Calculated properties

compound  space group  case  functional  result
Ti4Mo3  C2/m  (100)-plane biaxial strain: -3%  r²SCAN  d_max from Mo to its first coordination shell 2.860 Å; (100) out-of-plane strain 3.812 %
NbTa5Mo6  Immm  -  r²SCAN  d_max from Mo to its first coordination shell 2.794 Å